Computed values

Calculations on FeCo$_7$ in Fmmm, orthorhombic (-1% (010) biaxial strain) with PBE yield a magnetic moment of 1.8 μ_B/atom. With vdW-DF-C09, we obtain for TiWO$_5$ in Amm2, orthorhombic (+1.2% (001) biaxial strain) (remark: doubtful) a near-Fermi-level density of states (DOS, window half-width ≈ 0.2 eV) of 0.094 states/eV per atom. Calculations on Ba2TiTaO6 in P4/mmm (+1.2% biaxial strain in the (100) plane) with PBEsol yield a volume per atom of 13 Å³/atom. With LDA, we obtain for ordered Cd$_{0.25}$Hg$_{0.75}$Se in P-43m, cubic a softest optical mode frequency at q = 0 (negative if unstable) of 17.96 1/cm. Calculations on Ba$_2$SnTiO$_6$ in P4/mmm, tetragonal (ε_[100] = +3%, uniaxial) with revPBE (remark: doubtful) yield a harmonic mean of the directional hole effective masses of 1.180 m_0. Calculations on zinc-blende germanium carbide in F-43m, cubic with SevenNet-0 (machine-learned potential) yield a volume per atom of 12 Å³/atom. Calculations on GeSi2N4 in P21/m (-1.2% biaxial strain in the (001) plane) with PBEsol yield a mean in-plane stress (negative in compression) of -5.087 GPa. Calculations on Ge$_2$SbGaTe$_5$ in P3m1, trigonal (+1.5% (0001) biaxial strain) with rev-vdW-DF2 (remark: doubtful) yield a near-Fermi-level density of states (DOS, window half-width ≈ 0.2 eV) of 0.258 states/eV per atom. With HSE06@PBE, we obtain for Li$_2$TaNbO$_6$ in R3, rhombohedral (+2.25% (10-10) biaxial strain) a calculated band-gap energy of 6.0 eV. With GFN1-xTB (tight binding), we obtain for ordered Hf$_{0.25}$Ti$_{0.75}$O$_2$ in C222, orthorhombic (-3% (100) biaxial strain) a calculated E$_g$^dir of 1.540 eV. Calculations on cubic strontium titanium trioxide (-4.5% (001) biaxial strain, out-of-plane dimension fixed) with GW (G₀W₀@PBE) yield a calculated band-gap energy of 3.4 eV. In experiments on unstrained SrTiO3 (Pm-3m), the band gap is 3.2 eV (298 K). Calculations on CaCuOS in Pmmm, orthorhombic (P = 15 GPa) with PBE (remark: doubtful) yield a near-Fermi-level density of states (DOS, window half-width ≈ 0.2 eV) of 0.254 states/eV per atom. Calculations on ordered Ba₀.₅Sr₀.₅HfO₃ in Pmm2 (+3% biaxial strain parallel to (100)) with SevenNet-l3i5+D3(BJ) (machine-learned potential) yield a volume per atom of 15 Å³/atom. Calculations on SnCdGe2As4 in Cm with WC yield a near-Fermi-level density of states (DOS, window half-width ≈ 0.2 eV) of 0.315 states/eV per atom. With PBE+U, we obtain for EuFe$_2$Ga$_9$ in P6/mmm, hexagonal a cell parameter a of 8.005 angstrom and a c of 3.840 angstrom. Calculations on ordered CuCl$_{0.6}$Br$_{0.4}$ in Immm, orthorhombic with GFN1-xTB (tight binding) (remark: without LO-TO splitting) yield a top zone-centre optical mode of 225 1/cm.